| crystal | system | functional | remark | E_ads of the molecule (negative = bound) [eV] |
|---|---|---|---|---|
| amorphous SiO2 film surface with an areal OH density of 4.1/nm² | Mo(CO)6 adsorbed on a full inhibitor layer of CF3COOH (bound by CF3COOH + OH* → C2O2F3* + H2O; 3.4 per nm²), cell footprint 1.45 nm² | ωB97M-V//r2SCAN+rVV10 | not checked against measurements; one patch of a glass that a learned potential made; the slab has a lower form | -0.62 |